Simulation summary

clean ruthenium (0001) surface, reaction Ru(dmbd)(CO)3 → C9H9O3Ru* + H* (by C-H scission; Ru(dmbd)(CO)3 = tricarbonyl(2,3-dimethylbutadiene)ruthenium) at a full inhibitor layer of acetylacetone (enol) (bound by Hacac → C5H7O2* + ½ H2; 2.5 per nm²), less one molecule per cell,, cell footprint 1.57 nm² / r2SCAN+rVV10 (remark: the inhibitors move aside, over an unknown barrier) / Bader partial charge on the reacting Ru atom in the transition-state structure: 0.09 e / Bader partial charge on the reacting C atom in the transition-state structure: -0.39 e / Bader partial charge on the reacting H atom in the transition-state structure: -0.05 e